{"compound": "I41/a SrWO4(112) on Fm-3m SnTe(111)", "method": "r2SCAN+rVV10", "work of separation [J/m²]": 0.34, "shortest distance across [Å]": 2.39, "interface dipole [eV]": -0.19}
{"compound": "Zn₂SnO₄(010) (Imma) [spinel (110)]/CdS(110) (F4̄3m) junction", "method": "r2SCAN+rVV10", "work of separation [J/m²]": 1.36, "shortest distance across [Å]": 2.20, "interface dipole [eV]": -0.20}